ScAgO2 (space group #156)
functional: DFT-PBEsol
V/N: 12.8 Å³ per atom